Calculated properties

Q: What does r²SCAN+SOC give for a (110) slab of ZnAg<sub>4</sub>Au<sub>5</sub> (P4/mmm) (film thickness 8.1 Å) (remark: doubtful)?
A: The density of states within about 0.2 eV of the Fermi level is 0.272 states/eV per atom.

Q: What does r²SCAN+D3(BJ)+SOC give for In<sub>5</sub>YLa<sub>4</sub> (P4/mmm)?
A: The density of states within about 0.2 eV of the Fermi level is 0.497 states/eV per atom.

Q: What does LDA give for a (110) slab of NaCl-type tin arsenide (film thickness 16.2 Å)?
A: The density of states within about 0.2 eV of the Fermi level is 0.433 states/eV per atom.

Task: estimate the WC result for a (101) slab of Al<sub>5</sub>Cu<sub>2</sub> (I4/mmm) (film thickness 8.3 Å) (remark: doubtful).
Answer: density of states within about 0.2 eV of the Fermi level 0.344 states/eV per atom

Task: estimate the PBEsol result for Pt<sub>8</sub>Fe (I4/mmm).
Answer: density of states within about 0.2 eV of the Fermi level 0.962 states/eV per atom, spin polarisation near the Fermi level -3.44 %, shear modulus (Hill average) 96.31 GPa, Young's modulus (Hill average) 258.9 GPa, elastic constant C11 419.8 GPa and elastic constant C12 179.3 GPa

Q: What does SCAN+rVV10 give for a (110) film of indium antimonide (thickness ≈ 8 Å, As substituted for the outermost Sb)?
A: The density of states within about 0.2 eV of the Fermi level is 0.967 states/eV per atom.

Q: What does LDA give for a (101) slab of Al<sub>5</sub>NiRu<sub>4</sub> (P4/mmm) (film thickness 11.7 Å)?
A: The density of states within about 0.2 eV of the Fermi level is 0.728 states/eV per atom.

Q: What does HSE06 give for a (001) film of Al<sub>2</sub>NiPd<sub>6</sub> (approximately 12 Å in thickness, {110}-oriented with respect to the parent tetragonal axes)?
A: The density of states within about 0.2 eV of the Fermi level is 0.326 states/eV per atom.